Within RPBE//r2SCAN+rVV10, H/RuAl(110) with 16.0 H atoms nm⁻² adsorbed on the originally clean surface (1.00 nm² cell) (remark: r2SCAN+rVV10 missed its lab check on level shifts; r2SCAN+rVV10's magnetism here may be an artefact) is found to have a vacuum level relative to the Fermi level of 4.80 eV and a Δφ vs. the unmodified surface of 0.22 eV. Within ωB97M-V//ωB97X-D3(BJ), the gas-phase ion-pair formation e⁻ + Y(MeCp)3 → Y(MeCp)2⁺ + MeCp⁻ + e⁻ (remark: not checked against measurements) is found to have a thermodynamic threshold energy at 0 K of 7.05 eV. Within scalar-relativistic r2SCAN, an isolated neutral Na–Zn atom pair (lowest electronic state found, spin-unrestricted) is found to have a Nα − Nβ at R = 0.15 Å of 1, a Nα − Nβ at R = 0.2 Å of 1, a Nα − Nβ at R = 0.25 Å of 3, a Nα − Nβ at R = 0.3 Å of 1, a Nα − Nβ at R = 0.35 Å of 1 and a Nα − Nβ at R = 0.4 Å of 1. The reaction Mg(C5H5)2(g) → MgC5H5* + C5H5* (dissociative adsorption; MgC5H5 goes to the Ga atom and C5H5 to the As atom) at two top atoms that surface each other across a trough (bare Ga and bare As) on clean GaAs (110) (1.35 nm² cell) was studied in r2SCAN+rVV10 (remark: not checked against measurements), where its ΔE_ads before reaction (negative if bound) equals -0.91 eV and its product energy referenced to the separated reactants equals 0.95 eV.